rubidium neodymium bismuth selenide Rb₃Nd₂BiSe₆ (C2/m, no. 12) by HSE06 (remark: 4f levels left out) => calculated smallest direct gap 3.38 eV
rubidium copper chromium sulfide Rb₂CuCrS₄ (Fddd, no. 70) by r2SCAN+rVV10 => volume 26 Å³ per atom
lithium neodymium gold oxide LiNd₄AuO₈ (Cmmm, no. 65) by r²SCAN => E(VB) − E(VB−1) 0.10 eV
zirconium nitride Zr₃N (Cmme, no. 67) by r²SCAN => volume 18 Å³ per atom
barium aluminum germanide Ba₄Al₃Ge (Pmm2, no. 25) by r²SCAN => calculated E_g 0.0 eV
Nb₄MoRh₅ intermetallic (Pmmm, no. 47) by r²SCAN => avg. Bader vol. (Nb) 13.4 Å³, avg. Bader vol. (Mo) 14.0 Å³, avg. Bader vol. (Rh) 17.2 Å³
Na1 O6 Sc1 Se2 (Pnma, no. 62) by r2SCAN + SOC => VB spin splitting 0.00 meV, valence-band spin-splitting strength α_v 0.00 eV Å, conduction-band spin splitting 0.00 meV, conduction-band spin-splitting coefficient α 0.00 eV Å
Tl2CuCdBr6 (I4/m) by r2SCAN+rVV10 => unsigned on-site spin magnetic moment (Cu, w/ SOC) 0.47 Bohr magnetons
RbSnSeS2 (P-1) by r2SCAN+rVV10 => m_e* (DOS) 0.78 m_e, effective density of states for electrons at T = 300 K 1.7e+19 cm⁻³, E_CB2 − E_CB1 0.69 eV, effective mass of a hole (m*_h) 1.8 m_e, hole DOS effective mass 2.3 m_e, 300 K effective density of valence-band states N_V 8.6e+19 cm⁻³
copper silicide Cu₈Si (I4/mmm, no. 139) by r²SCAN => interband ε_2 at 0.5 eV 91, interband ε_2 at 0.75 eV 65, interband ε_2 at 1 eV 26, interband ε_2 at 1.25 eV 15, interband ε_2 at 1.5 eV 9.9, interband ε_2 at 2 eV 5.6
C1 Co1 O3 (Cmcm, no. 63) by r2SCAN+U => m_e* 15.00 m_e
potassium thallium plutonium oxide K₄TlPu₃O₁₂ (Fmmm, no. 69) by r2SCAN shifted to the HSE06 gap => calculated E_onset − E_g 0.24 eV, lowest photon energy with direct absorption coefficient α_dir ≥ 10 μm⁻¹ 2.61 eV, direct absorption coefficient at 589 nm 4.9 per μm, photovoltaic efficiency limit of a 0.5 μm film from direct optical transitions 24.9 %
Br5 K2 N1 O1 Ru1 (Pnma, no. 62) by r2SCAN+rVV10 => bulk elastic modulus 18 GPa
niobium technetium silicide NbTcSi (P6̄2m, no. 189) by r²SCAN => worst-axis resistivity scaling figure of merit ρ_0 × λ 21.1 ×10⁻¹⁶ Ω m²
strontium lanthanum arsenide SrLa₅As₆ (C2/m, no. 12) by r2SCAN+rVV10 => reflectivity (450 nm) 27 %, reflectivity (550 nm) 28 %, reflectivity (633 nm) 29 %, reflectivity (650 nm) 29 %
double perovskite Ba₂YOsO₆ by r²SCAN => net magnetization 0.0 Bohr magnetons per atom